Computed values

[HSE06] α-quartz SiO2 in P3221, interstitial Si, net spin 0 μB at charge +2 and 1 μB at charge +1, in a metastable form at charge +1 (remark: one vibration describes it poorly; such values missed their lab check): dimensionless Huang–Rhys coupling constant S for the defect relaxing in charge state +2 from its charge +1 geometry = 53, ħω_eff, charge state q = +2, along the +2/+1 configuration coordinate = 20 meV, dimensionless Huang–Rhys coupling constant S for the defect relaxing in charge state +1 from its charge +2 geometry = 95, ħω_eff, charge state q = +1, along the +2/+1 configuration coordinate = 17 meV, emission FWHM at 0 K for electron capture in charge state +2 = 0.54 eV, free-to-bound emission linewidth at 0 K (hole capture in charge state +1) = 0.50 eV
[HSE06] monoclinic hafnium oxide in P2_1/c, no. 14, selenium at the oxygen position, on O bonded to 4 Hf at 2.20 Å on average, magnetization 0 μB per cell at charge +6 and 1 μB per cell at charge +5, not the lowest-energy form at charge +6 (remark: it has rearranged away from the named sites; one charge is never the lowest (negative U); an unsure charge correction; one vibration describes it poorly; such values missed their lab check): dimensionless Huang–Rhys coupling constant S for the defect relaxing in charge state +6 from its charge +5 geometry = 75, ħω_eff, charge state q = +6, along the +6/+5 configuration coordinate = 21 meV, dimensionless Huang–Rhys coupling constant S for the defect relaxing in charge state +5 from its charge +6 geometry = 160, ħω_eff, charge state q = +5, along the +6/+5 configuration coordinate = 18 meV